DFT results

Compound, Symmetry, Functional, Result
Li₂CrVO₄, "C2/m, no. 12", r²SCAN+U, electron effective mass m* 3.50 m_0
Ba₂RhSbN, "P4/mmm, no. 123", r²SCAN+rVV10, "absorption cross section per particle volume (C_abs/V) for a small sphere immersed in water, 400 to 700 nm 22 μm²/μm³; absorption cross section per particle volume (C_abs/V) for a small sphere immersed in water, 700 to 1350 nm 5.1 μm²/μm³"